Calculated properties

* RbNaS [P4/nmm]: TDDFT on the F centre (PBE0, in an embedded cluster) band-averaged optical absorption energy of the F centre calculated with TD-DFT 2.58 eV, F-centre excitation energy (lowest band component, TD-DFT) 2.437 eV, TD-DFT splitting of the F-centre absorption band 0.22 eV
* zinc-blende LiF [F-43m]: TDDFT on the F centre (PBE0, in an embedded cluster) band-averaged optical absorption energy of the F centre calculated with TD-DFT 4.39 eV, F-centre excitation energy (lowest band component, TD-DFT) 4.39 eV, TD-DFT splitting of the F-centre absorption band 0.00 eV